DFT results

(101)-oriented MoCr4 surface (I4/m), 10.6 Å film / GGA-PBEsol / work function 4.2 eV
(100)-oriented NbZnGa surface (P4/nmm), 9.2 Å film / HSE / work function 4.3 eV
InBiO2, (10-10)-oriented film, about 9 Å thick (on the ordered crystal's own axes), with Sb for the outermost Bi / r²SCAN (remark: doubtful) / work function 4.3 eV
YCo2Ge2 (P4/nmm), (100) surface, 4.0 Å film / LDA / work function 4.4 eV
(100)-oriented NbPd surface (C2/m), 9.1 Å film / LDA / work function 4.7 eV
Ti4FeNi, (110)-oriented film, about 8 Å thick / r²SCAN / work function 4.1 eV
(100)-oriented B19 MoRh surface (Pmma), 8.8 Å film / HSE / work function 4.5 eV
(11-20)-oriented Ti2SnN surface (R3m), 4.6 Å film / r²SCAN / work function 3.4 eV
(110)-oriented Heusler TiCo2Al surface (Fm-3m), 6.1 Å film / GGA-PBEsol / work function 4.6 eV
(110)-oriented ZrTa2NbN4 surface (P4mm), 4.4 Å film / r2SCAN+D3(BJ)-ATM+SOC / work function 2.9 eV
(111)-oriented Co6BSn2 surface (Fm-3m), 12.9 Å film / r2SCAN+rVV10 / work function 4.4 eV
(100)-oriented Pd7Ni5 surface (C2/m), 5.4 Å film / SOGGA / work function 5.0 eV